Computed values

O vacancy decorated with 2 H atoms near the amorphous HfO₂/amorphous SiO₂ interface, within non-crystalline HfO₂, 0.3 Å from interface no. 1 | HSE06 (remark: one site in one model; shallow levels aren't counted; the passivant doesn't stay bonded at the defect; a nearby site is lower; a lower state of another sort isn't counted) | preferred charge state for a Fermi level at the valence band top of amorphous HfO₂: 4 e | q(E_F = E_CBM), a-HfO₂: -2 e